Q: What does r2SCAN meta-GGA give for the Sc-Y-Al compound Sc3YAl8 (space group P3m1, #156)?
A: The density ρ is 3.280 g/cc, the average nearest-neighbor distance is 2.814 Å, the lattice parameter a is 5.377 Å, the lattice parameter c is 8.888 Å and the mean distance between the scandium site and the 16 closest atoms is 3.192 Å.

Task: estimate the r2SCAN meta-GGA result for Ta4Ge3P (space group C2).
Answer: density ρ 11.72 g/cc, average nearest-neighbor distance 2.561 Å, lattice parameter a 4.852 Å, unit-cell edge length b 11.71 Å, lattice parameter c 4.850 Å and β (conventional cell) 90.21 deg

Q: What does DFT (PBEsol) give for the Mn-Sn-Al compound MnSnAl (space group P4_2/mmc, #131)?
A: The density ρ is 6.300 g/cc, the average nearest-neighbor distance is 2.587 Å, the lattice parameter a is 4.372 Å, the lattice parameter c is 5.532 Å and the mean distance between the tin site and the 6 closest atoms is 2.647 Å.

Q: What does r2SCAN meta-GGA give for Cu3InSb2 (space group I4/mmm)?
A: The density ρ is 7.762 g/cc, the average nearest-neighbor distance is 2.618 Å, the lattice parameter a is 3.712 Å, the lattice parameter c is 17.05 Å and the mean distance between the copper site and the 6 closest atoms is 2.737 Å.